[scalar-relativistic r²SCAN] an isolated pair of neutral S and Xe atoms, lowest electronic state found, spin-unrestricted: expectation value of S² (2 Å apart) = 0.00, expectation value of S² (2.2 Å apart) = 0.00, expectation value of S² (2.4 Å apart) = 0.00, expectation value of S² (2.6 Å apart) = 2.01, expectation value of S² (2.8 Å apart) = 2.01, expectation value of S² (3 Å apart) = 2.01